First-principles data

compound, case, method, remark, result
surface-hydroxylated m-ZrO₂(1̄11) (4.5 OH_br/nm²), "surface Zr atom (bonded to 6 O, and to C of the adsorbate; 1.6 Å below the adsorbate-free surface's top heavy atom) beside the adsorbed product of the step OH* + aniline → NHPh* + H2O, surface coverage 0.75 nm⁻²", r2SCAN+rVV10, the product may have lower forms, Zr-O bond length (min) 2.01 Å; longest Zr-O bond distance 2.29 Å; d(Zr–C_ads) 2.82 Å
the reaction AlFI2* → AlFI* + I* on Al/Ir-terminated IrAl(110), -, r2SCAN+rVV10//rev-vdW-DF2, this method puts whole depositions too far uphill, ΔEr (each adsorbed species calculated separately) -0.05 eV
"dissociative electron ionisation of an isolated AsH₂(SH) molecule giving neutral AsH(SH), H⁺ and 2 outgoing electrons", -, r2SCAN-D4//ωB97X-D3(BJ), not checked against measurements, thermochemical threshold Eth(0 K) 16.37 eV
amorphous SiO2 with 4.1 Si-CH3 per nm², "etch step (*O)3Si(CH3) + HF(g) + NH3(g) → (*O)2SiF(CH3) + *OH + NH3(g) (HF breaking the Si-O back bond, with NH3 as the proton's relay), at the Si that starts bonded to O at 1.61, O at 1.64, O at 1.66 and C at 1.84 Å, whose 1.66 Å bond breaks, 1.45 nm² cell", HSE06-D3(BJ)//r2SCAN+rVV10 with a ωB97M-V cluster correction, not checked against measurements; one patch of a glass that a learned potential made; one site of one small amorphous model, pre-reaction coadsorption energy of the two molecules (negative values indicate binding) -1.12 eV